Calculated properties

compound	space group	case	method	remark	result
ferroelectric orthorhombic HfO₂	-	pair made of a Sr atom occupying a Hf lattice site and a N atom occupying an O lattice site (Sr_Hf–N_O), charge 0, spin 1/2, on the O site with 3 Hf at a mean 2.10 Å, about C1 symmetry, nucleus: Sr with 7 O at 2.34 to 2.92 Å and 1 N at 2.71 Å, part of the defect, 2.71 Å from the atom with the most spin	PBEsol on HSE06 geometries	the electron may be partly the host's own	quadrupole coupling eQVzz/h of ⁸⁷Sr 81.8 MHz; net spin on the atom (in its Voronoi cell) 0.003 electrons
wurtzite GaN	P63mc	Sr on Ga's site, charge +1, spin 1, about Cs symmetry, nucleus: Sr with 5 N at 2.30 to 3.00 Å, part of the defect, 2.34 Å from the atom with the most spin	r2SCAN on HSE06 geometries	the sign means little, as η is near 1	quadrupole coupling eQVzz/h of ⁸⁷Sr 46.8 MHz
A-La₂O₃	-	pair made of interstitial H and a Sr atom occupying a La lattice site (Hᵢ–Sr_La), charge -1, spin 1/2, about Cs symmetry, nucleus: Sr with 7 O at 2.44 to 2.87 Å and 1 H at 2.71 Å, part of the defect, 2.71 Å from the atom with the most spin	HSE06	this charge is never the stable one	quadrupole coupling eQVzz/h of ⁸⁷Sr 51.1 MHz; field-gradient asymmetry η 0.06; net spin on the atom (in its Voronoi cell) -0.002 electrons; net s spin on the atom (in its PAW sphere) -0.002 electrons; net d spin on the atom (in its PAW sphere) -0.002 electrons; net f spin on the atom (in its PAW sphere) 0.001 electrons
HfZrO4	Pc	Sr on Hf's site next to Y on Hf's site, polar orthorhombic phase, Hf and Zr in alternate (001) planes, charge 0, spin 1/2, about C1 symmetry, nucleus: Sr with 8 O at 2.34 to 2.86 Å, part of the defect, 2.45 Å from the atom with the most spin	HSE06	a lower, rearranged state exists	quadrupole coupling eQVzz/h of ⁸⁷Sr -85.3 MHz; field-gradient asymmetry η 0.77; net spin on the atom (in its Voronoi cell) 0.000 electrons; net s spin on the atom (in its PAW sphere) -0.001 electrons; net p spin on the atom (in its PAW sphere) 0.001 electrons; net d spin on the atom (in its PAW sphere) -0.001 electrons